DFT results

RPBE//r2SCAN+rVV10 predicts that the ligand transfer O* + CF4 → O-CF3* + F*, which hands F to a top Zn atom (originally bonded to 3 O) on clean (10-10) facet of wurtzite-structure ZnO (1.34 nm² cell) (remark: not checked against measurements) has an initial-state adsorption energy E_ads (negative values indicate binding) of 0.18 eV and a product energy with respect to the separated reactants of -0.79 eV.
HSE06-D3(BJ)//r2SCAN+rVV10 with a CCSD(T) cluster correction predicts that the etch step (*O)3SiBr + HF(g) → (*O)2SiBrF + *OH (HF breaking the Si-O back bond) on α-cristobalite SiO2(101) with 4.9 single silanols per nm² (1.63 nm² cell) (remark: not checked against measurements) has a binding energy of the reactant to the surface (negative if bound) of -0.56 eV and an energy of reaction (infinitely separated reactants to product) of 0.79 eV.
r2SCAN+rVV10 gives the reaction Si-H* + SiH2(NEt2)2 → Si-SiH2(NEt2)* + HNEt2 (ligand exchange on a hydrogen-ended surface) on silicon (100)-(2×1) surface, dimer dangling bonds each saturated by one H (1.18 nm² cell) (remark: not checked against measurements) a binding energy before reaction (negative if bound) of -0.60 eV, an overall reaction energy, from separated reactants to separated products of 0.12 eV and a reaction energy from separated reactants to separated products, best site found of 0.07 eV.
ωB97M-V//r2SCAN+rVV10 with a CCSD(T) cluster correction predicts that the reaction Ge2H6(g) + H* → GeH3* + GeH4(g) (exchange with a surface group; the molecule's Ge atom gives one of its own H atoms to the leaving group, and takes the surface's) at a surface Si atom on unrelaxed (coherent) Si0.5Ge0.5(001)-(2×1) layer with the in-plane lattice of Si, −2.0% strain, H-terminated surface (2.36 nm² cell) (remark: not checked against measurements; one random arrangement of the alloy) has a binding energy before reaction (negative if bound) of -0.48 eV, an overall reaction energy, from separated reactants to separated products of -0.18 eV, a reaction energy excluding product desorption (separated reactants to adsorbed products) of -0.39 eV and an energy cost of desorbing the gaseous product from the surface of 0.21 eV.
RPBE//r2SCAN+rVV10 gives the etch step CH3Cl(g) → CH3 (on 1 O) + Cl (on 1 Hf) (CH3Cl breaking its C-Cl bond) on bare m-HfO2(-111) surface (1.31 nm² cell) (remark: not checked against measurements) an initial-state adsorption energy E_ads (negative values indicate binding) of 0.10 eV and a product energy with respect to the separated reactants of -0.72 eV.
rev-vdW-DF2//r2SCAN+rVV10 gives the reaction AsH3(g) → AsH2* + H* (dissociative adsorption) at the two atoms of one dimer (bare Si and bare Si) on clean Si(001)-2×1 with one Ga atom at the nearest top-layer site of the same type, not bonded to the site (2.36 nm² cell) (remark: not checked against measurements) a binding energy before reaction (negative if bound) of -0.74 eV and an E_rxn (product vs. separated reactants) of -2.27 eV.
RPBE//r2SCAN+rVV10 gives the reaction O-H* + HfCl4 → O-HfCl3* + HCl (first ligand exchange) on hydroxylated monoclinic ZrO2(-111), with 2.3 terminal OH, 2.3 bridging OH and 2.3 H2O per nm² (1.33 nm² cell) (remark: not checked against measurements; includes a rearrangement of the surface; other bonds change too) an initial-state adsorption energy ΔE_ads (negative if energetically favourable) of -0.51 eV.
rev-vdW-DF2//r2SCAN+rVV10 predicts that the etch step CH2F2(g) → CH2F (on 1 O and 1 Ti) + F (on 1 Ti) (CH2F2 breaking its C-F bond) on pristine anatase TiO2(101) (1.16 nm² cell) (remark: not checked against measurements) has a binding energy of the reactant to the surface (negative if bound) of -0.46 eV and an energy of reaction (infinitely separated reactants to product) of -1.18 eV.